When a (100) slab of LaNi$_2$Ge$_2$ (lanthanum nickel germanide) (I4/mmm) (film 6.2 angstroms in thickness) is calculated with r²SCAN (remark: doubtful: it includes the strain energy of another functional's geometry), the E$_{surf}$ is 1.41 J/m2.
We ran LDA on the (10-10) surface of hexagonal Pd2Ge (P-62m) (11.5 Å film) and found that its workfunction is 5.05 eV.